DFT results

r²SCAN with half a core hole gives an O atom (neighbours Zn at 1.87 Å (which has 4 O), Ga at 1.95 Å (5 O), Zn at 2.07 Å (4 O), In at 2.28 Å (5 O); 2.17 Å from the defect) at an O vacancy (charge +2; the missing O was bonded to 1 In, 1 Ga and 2 Zn; nearest metals Zn at 1.9 Å, Ga at 2.0 Å, In at 2.0 Å, Zn at 2.7 Å and Zn at 3.7 Å) in amorphous InGaZnO_x (In/Ga/Zn molar ratio 2/1/1) (remark: such values missed their lab check; a learned potential made the glass; includes a lasting rearrangement of the glass) a ΔE$_{onset}$ (O K-edge XAS, relative to the same atom without the defect) of -1.34 eV and a change in oxygen K-edge X-ray absorption centroid energy from that of the same atom without the defect of -0.39 eV.
r²SCAN+rVV10//rev-vdW-DF2 gives the reaction Ti(CH3)Cl3* → Ti(CH3)Cl2* + Cl* on Al-terminated γ-TiAl(110) precovered with 8.8 H per nm² (periodic surface cell of 1.37 square nanometres) (remark: the same calculation in rev-vdW-DF2 missed its lab check on clean surfaces' barriers; the energy of spin polarization is rev-vdW-DF2's; the slab's lower magnetic state isn't used) an activation energy from the adsorbed reactant of 0.67 eV, an E$_a$,app (from the gas-phase reactant) of -1.87 eV and a ΔE$_a$,app (covered − clean), with gas-phase reference states of 0.03 eV.